Task: estimate the r2SCAN result for a Zn atom (bonded to 4 O; 3.13 Å from the defect) at an O vacancy holding one H (charge +1; as H on metal; the missing O was bonded to 2 Ga and 1 Zn; nearest metals Ga at 1.8 Å, Ga at 1.8 Å, Zn at 2.6 Å, Zn at 3.2 Å and Ga at 3.4 Å) in amorphous In-Ga-Zn oxide (In:Ga:Zn = 1:3:6) (remark: not checked against measurements; a learned potential made the glass; without the cell's charged background, about 0.2 eV higher per unit of positive charge; with the core hole its sign may differ).
Answer: Zn 1s binding energy shift in the initial-state approximation, relative to the Zn mean in the pristine film -0.29 eV and defect-induced initial-state shift in the Zn 1s binding energy of the same atom -0.07 eV

Task: estimate the r2SCAN result for a Zn atom (bonded to 4 O; 3.05 Å from the defect) at an O vacancy (charge +2; the missing O was bonded to 3 In; nearest metals In at 2.4 Å, In at 2.5 Å, In at 3.0 Å, Zn at 3.1 Å and In at 3.2 Å) in amorphous In-Ga-Zn oxide (In:Ga:Zn = 3:1:1) (remark: not checked against measurements; a learned potential made the glass; without the cell's charged background, about 0.2 eV higher per unit of positive charge; with the core hole its sign may differ).
Answer: Zn 1s binding energy shift in the initial-state approximation, relative to the Zn mean in the pristine film -0.25 eV and defect-induced initial-state shift in the Zn 1s binding energy of the same atom -0.07 eV

Task: estimate the r2SCAN result for a Zn atom (bonded to 5 O; 2.61 Å from the defect) at interstitial H (charge +1; as a hydroxyl; nearest metals Zn at 2.4 Å, Ga at 2.6 Å, Zn at 2.6 Å, Zn at 2.7 Å and In at 2.8 Å) in amorphous In-Ga-Zn-O (In:Ga:Zn = 5:1:6) (remark: not checked against measurements; a learned potential made the glass; without the cell's charged background, about 0.2 eV higher per unit of positive charge; with the core hole its sign may differ).
Answer: Zn 1s binding energy shift in the initial-state approximation, relative to the Zn mean in the pristine film 0.08 eV and defect-induced initial-state shift in the Zn 1s binding energy of the same atom 0.04 eV

Q: What does r2SCAN give for a Zn atom (bonded to 4 O; 3.97 Å from the defect) at an O vacancy (charge +2; the missing O was bonded to 3 In and 1 Ga; nearest metals In at 2.2 Å, In at 2.3 Å, Ga at 2.4 Å, In at 2.5 Å and In at 3.3 Å) in amorphous In-Ga-Zn-O (In:Ga:Zn = 2:1:1) (remark: not checked against measurements; a learned potential made the glass; without the cell's charged background, about 0.2 eV higher per unit of positive charge; with the core hole its sign may differ)?
A: The Zn 1s binding energy shift in the initial-state approximation, relative to the Zn mean in the pristine film is -0.56 eV and the defect-induced initial-state shift in the Zn 1s binding energy of the same atom is 0.09 eV.

Q: What does r2SCAN give for a Zn atom (bonded to 5 O; to 4 O without the defect; 3.14 Å from the defect) at an O vacancy (charge +2; the missing O was bonded to 1 In and 2 Zn; nearest metals In at 2.1 Å, Zn at 2.3 Å, Zn at 2.4 Å, Zn at 3.1 Å and Zn at 3.1 Å) in amorphous In-Zn oxide (In:Zn = 1:5) (remark: not checked against measurements; a learned potential made the glass; without the cell's charged background, about 0.2 eV higher per unit of positive charge; with the core hole its sign may differ)?
A: The Zn 1s binding energy shift in the initial-state approximation, relative to the Zn mean in the pristine film is -0.27 eV and the defect-induced initial-state shift in the Zn 1s binding energy of the same atom is -0.16 eV.

Q: What does r2SCAN give for a Zn atom (with a share of the trapped electrons; neighbours O at 2.00, 2.18 and 2.30 Å; nearest metal Zn at 2.44 Å; 2.8 Å from the defect) at an O vacancy holding one H (charge -1; as H on metal; the missing O was bonded to 1 Ga and 3 Zn; nearest metals Ga at 1.8 Å, Zn at 2.1 Å, Zn at 2.2 Å, Zn at 2.8 Å and Zn at 3.2 Å) in a-GaZnO (Ga:Zn = 1:2) (remark: not checked against measurements; a learned potential made the glass; metals trap two of the electrons, and in HSE06 such forms are almost never as stable as charge +1; without the cell's charged background, about 0.2 eV higher per unit of positive charge; with the core hole its sign may differ)?
A: The Zn 1s binding energy shift in the initial-state approximation, relative to the Zn mean in the pristine film is 0.92 eV and the defect-induced initial-state shift in the Zn 1s binding energy of the same atom is 0.88 eV.

Task: estimate the r2SCAN result for a Zn atom (bonded to 4 O; 2.80 Å from the defect) at interstitial H (charge -1; as a hydroxyl; nearest metals Ga at 2.4 Å, Zn at 2.4 Å, Zn at 2.8 Å, Zn at 3.0 Å and Zn at 3.1 Å) in amorphous Ga-Zn oxide (Ga:Zn = 1:5) (remark: not checked against measurements; a learned potential made the glass; metals trap two of the electrons, and in HSE06 such forms are almost never as stable as charge +1; includes a lasting rearrangement of the glass; without the cell's charged background, about 0.2 eV higher per unit of positive charge; with the core hole its sign may differ).
Answer: Zn 1s binding energy shift in the initial-state approximation, relative to the Zn mean in the pristine film -0.14 eV and defect-induced initial-state shift in the Zn 1s binding energy of the same atom 0.21 eV

Task: estimate the r2SCAN result for a Zn atom (bonded to 4 O; 2.46 Å from the defect) at interstitial H (charge +1; as a hydroxyl; nearest metals Zn at 2.3 Å, Zn at 2.5 Å, Zn at 2.5 Å, Zn at 2.5 Å and In at 2.6 Å) in a-InZnO (In:Zn = 1:3) (remark: not checked against measurements; a learned potential made the glass; without the cell's charged background, about 0.2 eV higher per unit of positive charge; with the core hole its sign may differ).
Answer: Zn 1s binding energy shift in the initial-state approximation, relative to the Zn mean in the pristine film 0.65 eV and defect-induced initial-state shift in the Zn 1s binding energy of the same atom 0.12 eV

Task: estimate the r2SCAN result for a Zn atom (bonded to 6 O; to 5 O without the defect; 3.63 Å from the defect) at an O vacancy with one H 3.4 Å away (charge -1; as H on metal; the missing O was bonded to 3 In and 1 Zn; the metals nearest to the vacant site are Zn at 1.6 Å, In at 1.9 Å, In at 1.9 Å, In at 2.8 Å and In at 3.4 Å) in amorphous In-Zn oxide (In:Zn = 1:1) (remark: not checked against measurements; a learned potential made the glass; it may ionize in a larger cell; metals trap two of the electrons, and in HSE06 such forms are almost never as stable as charge +1; without the cell's charged background, about 0.2 eV higher per unit of positive charge; with the core hole its sign may differ).
Answer: Zn 1s binding energy shift in the initial-state approximation, relative to the Zn mean in the pristine film -0.33 eV and defect-induced initial-state shift in the Zn 1s binding energy of the same atom 0.04 eV

Q: What does r2SCAN give for a Zn atom (neighbours O at 2.02, 2.05, 2.06 and 2.06 Å; H at 1.74 Å; nearest metal In at 2.99 Å; 1.74 Å from the defect) at interstitial H (charge -1; as H on metal; nearest metals Zn at 1.7 Å, In at 1.8 Å, In at 2.8 Å, In at 2.8 Å and Ga at 3.4 Å) in amorphous In-Ga-Zn-O (In:Ga:Zn = 3:1:2) (remark: not checked against measurements; a learned potential made the glass; usually not the lowest form at this charge; without the cell's charged background, about 0.2 eV higher per unit of positive charge; with the core hole its sign may differ)?
A: The Zn 1s binding energy shift in the initial-state approximation, relative to the Zn mean in the pristine film is 0.26 eV and the defect-induced initial-state shift in the Zn 1s binding energy of the same atom is 0.00 eV.

Q: What does r2SCAN give for a Zn atom (bonded to 3 O; 3.58 Å from the defect) at an O vacancy (charge 0; the missing O was bonded to 2 Ga and 1 Zn; nearest metals Ga at 1.5 Å, Ga at 1.7 Å, Zn at 2.0 Å, Zn at 3.5 Å and Ga at 3.6 Å) in amorphous In-Ga-Zn oxide (In:Ga:Zn = 1:1:2) (remark: not checked against measurements; a learned potential made the glass; with the core hole its sign may differ)?
A: The Zn 1s binding energy shift in the initial-state approximation, relative to the Zn mean in the pristine film is 0.58 eV and the defect-induced initial-state shift in the Zn 1s binding energy of the same atom is 0.02 eV.

Task: estimate the r2SCAN result for a Zn atom (bonded to 4 O; 2.31 Å from the defect) at interstitial H (charge +1; as a hydroxyl; nearest metals Zn at 2.3 Å, Zn at 2.3 Å, Ga at 2.4 Å, Zn at 2.5 Å and Ga at 3.0 Å) in a-GaZnO (Ga:Zn = 1:1) (remark: not checked against measurements; a learned potential made the glass; without the cell's charged background, about 0.2 eV higher per unit of positive charge; with the core hole its sign may differ).
Answer: Zn 1s binding energy shift in the initial-state approximation, relative to the Zn mean in the pristine film 0.44 eV and defect-induced initial-state shift in the Zn 1s binding energy of the same atom 0.46 eV

Q: What does r2SCAN give for a Zn atom (bonded to 4 O; 3.77 Å from the defect) at an O vacancy holding one H (charge -1; as H on metal; the missing O was bonded to 3 In; nearest metals In at 1.7 Å, In at 1.7 Å, In at 2.2 Å, Zn at 3.1 Å and Zn at 3.3 Å) in low-density amorphous InGaZnO4 (4.75 g/cm³) (remark: not checked against measurements; a learned potential made the glass; it may ionize in a larger cell; metals trap two of the electrons, and in HSE06 such forms are almost never as stable as charge +1; without the cell's charged background, about 0.2 eV higher per unit of positive charge; with the core hole its sign may differ)?
A: The Zn 1s binding energy shift in the initial-state approximation, relative to the Zn mean in the pristine film is 0.24 eV and the defect-induced initial-state shift in the Zn 1s binding energy of the same atom is 0.11 eV.

Q: What does r2SCAN give for a Zn atom (bonded to 5 O; to 6 O without the defect; 2.38 Å from the defect) at an O vacancy (charge +2; the missing O was bonded to 2 In and 2 Zn; nearest metals Zn at 2.1 Å, In at 2.3 Å, In at 2.3 Å, Zn at 2.4 Å and Zn at 3.5 Å) in amorphous In-Ga-Zn oxide (In:Ga:Zn = 2:1:3) (remark: not checked against measurements; a learned potential made the glass; without the cell's charged background, about 0.2 eV higher per unit of positive charge; with the core hole its sign may differ)?
A: The Zn 1s binding energy shift in the initial-state approximation, relative to the Zn mean in the pristine film is -0.31 eV and the defect-induced initial-state shift in the Zn 1s binding energy of the same atom is 0.57 eV.

Q: What does r2SCAN give for a Zn atom (bonded to 4 O; 2.14 Å from the defect) at an O vacancy (charge +2; the missing O was bonded to 1 In, 1 Ga and 2 Zn; nearest metals Ga at 2.0 Å, Zn at 2.1 Å, Zn at 2.5 Å, In at 2.7 Å and Ga at 3.5 Å) in amorphous In-Ga-Zn-O (In:Ga:Zn = 1:3:2) (remark: not checked against measurements; a learned potential made the glass; includes a lasting rearrangement of the glass; without the cell's charged background, about 0.2 eV higher per unit of positive charge; with the core hole its sign may differ)?
A: The Zn 1s binding energy shift in the initial-state approximation, relative to the Zn mean in the pristine film is 0.26 eV and the defect-induced initial-state shift in the Zn 1s binding energy of the same atom is 0.49 eV.

Q: What does r2SCAN give for a Zn atom (neighbours O at 1.98, 2.02 and 2.07 Å; H at 1.67 Å; nearest metal Zn at 2.66 Å; 1.67 Å from the defect) at interstitial H (charge -1; as H on metal; nearest metals Zn at 1.7 Å, Zn at 1.7 Å, In at 3.2 Å, In at 3.2 Å and Zn at 3.5 Å) in amorphous In-Ga-Zn oxide (In:Ga:Zn = 2:1:2) (remark: not checked against measurements; a learned potential made the glass; usually not the lowest form at this charge; without the cell's charged background, about 0.2 eV higher per unit of positive charge; with the core hole its sign may differ)?
A: The Zn 1s binding energy shift in the initial-state approximation, relative to the Zn mean in the pristine film is 0.23 eV and the defect-induced initial-state shift in the Zn 1s binding energy of the same atom is 0.38 eV.

Q: What does r2SCAN give for a Zn atom (neighbours O at 1.92, 1.94, 1.96 and 2.09 Å; nearest metal Zn at 2.97 Å; 2.47 Å from the defect) at interstitial H (charge +1; as a hydroxyl; nearest metals Zn at 2.4 Å, Zn at 2.5 Å, Zn at 2.5 Å, In at 2.8 Å and Zn at 2.9 Å) in a-InZnO (In:Zn = 2:1) (remark: not checked against measurements; a learned potential made the glass; without the cell's charged background, about 0.2 eV higher per unit of positive charge; with the core hole its sign may differ)?
A: The Zn 1s binding energy shift in the initial-state approximation, relative to the Zn mean in the pristine film is 0.08 eV and the defect-induced initial-state shift in the Zn 1s binding energy of the same atom is 0.55 eV.

Q: What does r2SCAN give for a Zn atom (bonded to 4 O; 3.76 Å from the defect) at an O vacancy with one H 2.9 Å away (charge -1; as H on metal; the missing O was bonded to 4 Zn; the metals nearest to the vacant site are Zn at 1.5 Å, Zn at 1.6 Å, Zn at 1.8 Å, Zn at 2.3 Å and Zn at 3.2 Å) in a-InZnO (In:Zn = 1:2) (remark: not checked against measurements; a learned potential made the glass; it may ionize in a larger cell; metals trap two of the electrons, and in HSE06 such forms are almost never as stable as charge +1; without the cell's charged background, about 0.2 eV higher per unit of positive charge; with the core hole its sign may differ)?
A: The Zn 1s binding energy shift in the initial-state approximation, relative to the Zn mean in the pristine film is -0.03 eV and the defect-induced initial-state shift in the Zn 1s binding energy of the same atom is -0.06 eV.

Q: What does r2SCAN give for a Zn atom (bonded to 5 O; to 4 O without the defect; 3.34 Å from the defect) at interstitial H (charge -1; as H on metal; nearest metals Ga at 1.6 Å, Zn at 2.6 Å, Ga at 2.8 Å, Zn at 2.9 Å and In at 3.0 Å) in amorphous In-Ga-Zn-O (In:Ga:Zn = 1:2:1) (remark: not checked against measurements; a learned potential made the glass; usually not the lowest form at this charge; includes a lasting rearrangement of the glass; without the cell's charged background, about 0.2 eV higher per unit of positive charge; with the core hole its sign may differ)?
A: The Zn 1s binding energy shift in the initial-state approximation, relative to the Zn mean in the pristine film is 0.39 eV and the defect-induced initial-state shift in the Zn 1s binding energy of the same atom is -0.21 eV.

Q: What does r2SCAN give for a Zn atom (bonded to 4 O; 3.91 Å from the defect) at an O vacancy holding two H (charge +2; as one H on metal and a hydroxyl; the missing O was bonded to 1 In, 1 Ga and 2 Zn; nearest metals Zn at 1.9 Å, Zn at 2.0 Å, Ga at 2.2 Å, In at 2.4 Å and Ga at 3.5 Å) in amorphous In-Ga-Zn-O (In:Ga:Zn = 1:4:1) (remark: not checked against measurements; a learned potential made the glass; the structure isn't a minimum in HSE06; without the cell's charged background, about 0.2 eV higher per unit of positive charge; with the core hole its sign may differ)?
A: The Zn 1s binding energy shift in the initial-state approximation, relative to the Zn mean in the pristine film is 0.37 eV and the defect-induced initial-state shift in the Zn 1s binding energy of the same atom is 0.09 eV.

Task: estimate the r2SCAN result for a Zn atom (bonded to 4 O; 3.98 Å from the defect) at an O vacancy (charge +2; the missing O was bonded to 3 Ga; nearest metals Ga at 1.9 Å, Ga at 1.9 Å, Ga at 2.1 Å, Ga at 3.2 Å and Zn at 3.5 Å) in a-GaZnO (Ga:Zn = 2:1) (remark: not checked against measurements; a learned potential made the glass; includes a lasting rearrangement of the glass; without the cell's charged background, about 0.2 eV higher per unit of positive charge; with the core hole its sign may differ).
Answer: Zn 1s binding energy shift in the initial-state approximation, relative to the Zn mean in the pristine film 0.10 eV and defect-induced initial-state shift in the Zn 1s binding energy of the same atom 0.31 eV

Q: What does r2SCAN give for a Zn atom (bonded to 3 O; to 4 O without the defect; 2.64 Å from the defect) at an O vacancy holding one H (charge +1; as H on metal; the missing O was bonded to 2 Ga and 1 Zn; nearest metals Ga at 2.0 Å, Ga at 2.0 Å, Zn at 2.6 Å, Ga at 3.1 Å and Ga at 3.3 Å) in a-GaZnO (Ga:Zn = 5:1) (remark: not checked against measurements; a learned potential made the glass; without the cell's charged background, about 0.2 eV higher per unit of positive charge; with the core hole its sign may differ)?
A: The Zn 1s binding energy shift in the initial-state approximation, relative to the Zn mean in the pristine film is 0.93 eV and the defect-induced initial-state shift in the Zn 1s binding energy of the same atom is 0.66 eV.